{"formula": "orthorhombic SrCa(CO3)2", "sg": "Pmc2_1, No. 26", "case": "N substitutional on O (NO), Wyckoff position 4c at (0.21, 0.49, 0.04)", "xc": "r2SCAN with HSE06 band edges", "remark": "further charges may be stable", "number of unpaired electrons in the 0 charge state": 1, "number of unpaired electrons in the -1 charge state": 0.00}